Task: estimate the r2SCAN+U result for ScPuF6 (Fm-3m).
Answer: number of electrons in occupied 3d states per Sc atom 1.0, scandium 3d band centre (filled states only, valence band top at zero) -5.98 eV, number of electrons in occupied 6d states per Pu atom 0.8, plutonium 6d band centre (filled states only, valence band top at zero) -5.77 eV, number of electrons in occupied 5f states per Pu atom 5.2 and plutonium 5f band centre (filled states only, valence band top at zero) -0.41 eV